{"compound": "(100) MnP-type nickel monosilicide surface", "space_group": "Pnma", "system": "film 5.1 angstroms in thickness", "method": "PBE", "remark": "doubtful: it includes the strain energy of another functional's geometry", "specific surface energy [J m⁻²]": 2.1}
{"compound": "(11-20) trigonal Cd2 I1 P1 surface", "space_group": "P3m1", "system": "film 4.3 angstroms in thickness", "method": "PBE", "remark": "doubtful: it includes the strain energy of another functional's geometry", "specific surface energy [J m⁻²]": 0.2}
{"compound": "(110) tetragonal Cr1 Mn1 Te2 surface", "space_group": "P4/mmm", "system": "film 11.5 angstroms in thickness", "method": "PET-OMat-S (machine-learned potential)", "specific surface energy [J m⁻²]": 0.3}
{"compound": "(100) tetragonal Ge2 Pd2 Sr1 surface", "space_group": "I4/mmm", "system": "film 4.4 angstroms in thickness", "method": "PBEsol", "specific surface energy [J m⁻²]": 1.0}
{"compound": "(010) orthorhombic Pd1 Pt1 Si2 surface", "space_group": "Pmc2_1", "system": "film 6.1 angstroms in thickness", "method": "vdW-DF-cx", "remark": "doubtful: it includes the strain energy of another functional's geometry", "specific surface energy [J m⁻²]": 2.4}
{"compound": "Cu (copper)", "system": "(111) facet, film 16.5 angstroms in thickness", "method": "PBE+D3", "remark": "doubtful: it includes the strain energy of another functional's geometry", "specific surface energy [J m⁻²]": 2.2, "measured": "Cu (Fm-3m): mean surface energy = 1.65 J/m² (solid-vapor)"}
{"compound": "tetragonal TlSe (thallium monoselenide)", "space_group": "I4/mcm", "system": "(101) facet, film 5.2 angstroms in thickness", "method": "PET-OMAD-S (machine-learned potential)", "remark": "doubtful: the cells may differ in a second way, such as a distortion that only some of them made, so their differences needn't come from the stated change", "specific surface energy [J m⁻²]": 0.3}
{"compound": "Ni (nickel)", "system": "(111) facet, film 10.2 angstroms in thickness", "method": "ADP (force field)", "specific surface energy [J m⁻²]": 2.0, "measured": "Ni (fcc, Fm-3m): mean surface energy = 2.27 J/m² (best value, extrapolated to 0 K)"}
{"compound": "ScAlO3", "space_group": "C2/m", "system": "(001) surface, 17.3 Å film", "method": "PBE", "specific surface energy [J m⁻²]": 1.5}
{"compound": "Ti", "space_group": "Fm-3m", "system": "(001) surface, 6.1 Å film", "method": "CHGNet 0.3.0 (machine-learned potential)", "specific surface energy [J m⁻²]": 0.8, "measured": "Ti (P63/mmc): mean surface energy = 1.7 J/m²"}
{"compound": "(001) rock-salt tin telluride surface", "space_group": "Fm-3m", "system": "film 15.7 angstroms in thickness", "method": "revPBE", "remark": "doubtful: it includes the strain energy of another functional's geometry", "specific surface energy [J m⁻²]": 0.1}
{"compound": "orthorhombic ZrGeO4 (zirconium germanate)", "space_group": "Cmmm", "system": "(100) facet, film 6.5 angstroms in thickness", "method": "PBE", "remark": "doubtful: it includes the strain energy of another functional's geometry", "specific surface energy [J m⁻²]": 0.5}
{"compound": "(110) tetragonal Au3 Cu1 surface", "space_group": "P4/mmm", "system": "film 6.1 angstroms in thickness", "method": "PBEsol", "specific surface energy [J m⁻²]": 1.3}
{"compound": "(111) cubic silver oxide surface", "space_group": "Pn-3m", "system": "film 5.4 angstroms in thickness", "method": "r2SCAN", "specific surface energy [J m⁻²]": 0.7}
{"compound": "(11-20) rhombohedral C1 N1 Ti2 surface", "space_group": "R-3m", "system": "film 9.0 angstroms in thickness", "method": "r2SCAN", "specific surface energy [J m⁻²]": 3.5}
{"compound": "Nb2AlC MAX phase", "space_group": "P63/mmc", "system": "(10-10) surface, 8.0 Å film", "method": "MACE-MPA-0 (machine-learned potential)", "specific surface energy [J m⁻²]": 2.5}
{"compound": "(100) orthorhombic ordered SrCaSi0.5Ge0.5 surface", "space_group": "Pmn2_1", "system": "film 7.4 angstroms in thickness", "method": "PET-MAD-S 1.6 (machine-learned potential)", "specific surface energy [J m⁻²]": 0.8}
{"compound": "(001) rutile chromium dioxide surface", "system": "film 7.2 angstroms in thickness", "method": "LDA", "remark": "doubtful: it includes the strain energy of another functional's geometry", "specific surface energy [J m⁻²]": 2.3}
{"compound": "Sb4Se3Te3", "space_group": "C2/m", "system": "(010) surface, 4.1 Å film", "method": "r2SCAN", "remark": "doubtful: it includes the strain energy of another functional's geometry", "specific surface energy [J m⁻²]": 0.1}
{"compound": "(001) monoclinic Ge1 Si1 Zr1 surface", "space_group": "C2/c", "system": "film 11.3 angstroms in thickness", "method": "PBEsol", "specific surface energy [J m⁻²]": 1.8}
{"compound": "(10-11) hexagonal lanthanum oxide surface", "space_group": "P-3m1", "system": "film 8.9 angstroms in thickness", "method": "PBEsol", "specific surface energy [J m⁻²]": 1.1}
{"compound": "(11-20) rhombohedral C2 Ta1 Ti1 surface", "space_group": "R-3m", "system": "film 6.2 angstroms in thickness", "method": "PBEsol", "specific surface energy [J m⁻²]": 3.9}
{"compound": "IrMoO5", "space_group": "Amm2", "system": "(010) surface, 7.9 Å film", "method": "PET-MAD-S 1.6 (machine-learned potential)", "specific surface energy [J m⁻²]": 0.7}
{"compound": "(010) orthorhombic Cu5 Ni1 surface", "space_group": "Cmmm", "system": "film 5.3 angstroms in thickness", "method": "PBEsol", "specific surface energy [J m⁻²]": 1.8}